Calculated properties

1. MoSi2-type PdTi2 (No. 139), (110)-plane biaxial strain: +0.75%: DFT (r2SCAN) lowest zone-center optical phonon frequency (negative if imaginary) 145.9 cm-1
2. rhombohedral Cd3GeI8 (No. 166), +1% (0001) biaxial strain, out-of-plane dimension fixed: rVV10 lowest zone-center optical phonon frequency (negative if imaginary) 32.98 cm-1
3. rhombohedral Cd3SeTe3Zn (No. 160), (10-10)-plane biaxial strain: -1.5%: DFT (PBEsol) lowest zone-center optical phonon frequency (negative if imaginary) 21.89 cm-1
4. cubic Ir3Ti (No. 221), cell parameters taken from TiNi3: SevenNet-0 (machine-learned potential) lowest zone-center optical phonon frequency (negative if imaginary) 115.2 cm-1
5. WPt2Ni (I4/mmm): DFT (PBEsol) lowest zone-center optical phonon frequency (negative if imaginary) 119.3 cm-1
6. HfTi2Os3Al6 (Imm2): DFT (r2SCAN) lowest zone-center optical phonon frequency (negative if imaginary) 72.86 cm-1
7. rhombohedral Ge3Si2 (No. 166), +4.5% (0001) biaxial strain, out-of-plane dimension fixed: PET-OMAD-S (machine-learned potential) lowest zone-center optical phonon frequency (negative if imaginary) 52.69 cm-1
8. rhombohedral As2Ga3InP2 (No. 160): PET-OMat-S (machine-learned potential) lowest zone-center optical phonon frequency (negative if imaginary) 40.56 cm-1
9. orthorhombic B4ScY (No. 71): SevenNet-0 (machine-learned potential) lowest zone-center optical phonon frequency (negative if imaginary) 184.3 cm-1
10. orthorhombic Al3AsGaSb3 (No. 38): DFT (PBEsol) lowest zone-center optical phonon frequency (negative if imaginary) 45.01 cm-1
11. tetragonal C2Cr2Sr (No. 139), (001)-plane biaxial strain: -0.5%: hybrid DFT (HSE06) lowest zone-center optical phonon frequency (negative if imaginary) 73.64 cm-1
12. tetragonal BiHfZn (No. 139): DFT (PBEsol) lowest zone-center optical phonon frequency (negative if imaginary) 61.96 cm-1
13. tetragonal GaNaO2 (No. 122), (100)-plane biaxial strain: -2%: DFT (r2SCAN) lowest zone-center optical phonon frequency (negative if imaginary) 150.9 cm-1, direction-averaged optical dielectric constant 2.959, long-wavelength index of refraction (isotropic average) 1.720
14. In4GaSb5 (Imm2): DFT (r2SCAN) lowest zone-center optical phonon frequency (negative if imaginary) 37.82 cm-1, mean κ_lat (T = 300 K) 10.70 W/m·K, mean κ_lat of the monoisotopic crystal at T = 300 K 10.76 W/m·K
15. Sc3CoPt2 (P4/mmm): DFT (r2SCAN) lowest zone-center optical phonon frequency (negative if imaginary) 75.31 cm-1
16. Ti2MoNbC4 (P4mm): DFT (PBEsol) lowest zone-center optical phonon frequency (negative if imaginary) 149.4 cm-1
17. orthorhombic Mg3Se2Te (No. 44): SevenNet-0 (machine-learned potential) lowest zone-center optical phonon frequency (negative if imaginary) 60.68 cm-1
18. trigonal Hg5Mg3S5Te3 (No. 156): DFT (PBEsol) lowest zone-center optical phonon frequency (negative if imaginary) 11.76 cm-1
19. trigonal InNaTe2 (No. 164): DFT (PBEsol) lowest zone-center optical phonon frequency (negative if imaginary) 75.23 cm-1, mean κ_lat (T = 300 K) 1.048 W/m·K, κL (⊥ c, 300 K) 1.210 W/m·K, c-axis phonon thermal conductivity κph at T = 300 K 0.724 W/m·K, mean κ_lat of the monoisotopic crystal at T = 300 K 1.051 W/m·K
20. B2 AlRh, (111)-plane biaxial strain: -2%: DFT (r2SCAN) lowest zone-center optical phonon frequency (negative if imaginary) 272.9 cm-1
21. rhombohedral Mg2Se3Te2Zn3 (No. 160): hybrid DFT (HSE06) lowest zone-center optical phonon frequency (negative if imaginary) 27.79 cm-1
22. Fe3CoPd2 (P4/mmm): DFT (r2SCAN) lowest zone-center optical phonon frequency (negative if imaginary) 85.80 cm-1
23. In2GaAlSb4 (I-4): DFT (r2SCAN) lowest zone-center optical phonon frequency (negative if imaginary) 49.23 cm-1, mean κ_lat (T = 300 K) 14.38 W/m·K, κL (⊥ c, 300 K) 14.88 W/m·K, c-axis phonon thermal conductivity κph at T = 300 K 13.38 W/m·K, mean κ_lat of the monoisotopic crystal at T = 300 K 14.47 W/m·K
24. trigonal AuNiPb2 (No. 164), (10-10)-plane biaxial strain: -1.2%: DFT (r2SCAN) lowest zone-center optical phonon frequency (negative if imaginary) 76.33 cm-1
25. trigonal PdZn2 (No. 164): hybrid DFT (HSE06) lowest zone-center optical phonon frequency (negative if imaginary) 93.73 cm-1
26. triclinic AlAsIn3P2Sb (No. 1), uniaxial strain ε = +1% along [010]: DFT (PBEsol) lowest zone-center optical phonon frequency (negative if imaginary) 54.74 cm-1
27. lonsdaleite Si, (11-20)-plane biaxial strain: -1%: PET-OMAD-S (machine-learned potential) lowest zone-center optical phonon frequency (negative if imaginary) 79.31 cm-1
28. tetragonal AgCd2Cl2F4Tl (No. 107), pressure: 1 GPa: hybrid DFT (HSE06) (remark: doubtful: it relaxed to a cell whose proportions differ from the given one's by over 8%) lowest zone-center optical phonon frequency (negative if imaginary) -68.12 cm-1
29. rhombohedral Hg3MgS2Te2 (No. 160): PET-MAD-S 1.6 (machine-learned potential) lowest zone-center optical phonon frequency (negative if imaginary) 11.52 cm-1
30. rhombohedral Br2Pb2Te (No. 166), cell parameters taken from Pb2TeI2: r²SCAN+rVV10 lowest zone-center optical phonon frequency (negative if imaginary) 37.51 cm-1
31. cubic Pt3Rh (No. 221): SevenNet-0 (machine-learned potential) lowest zone-center optical phonon frequency (negative if imaginary) 66.84 cm-1
32. tetragonal Al4P5Sc (No. 82): SevenNet-l3i5 (machine-learned potential) lowest zone-center optical phonon frequency (negative if imaginary) 117.4 cm-1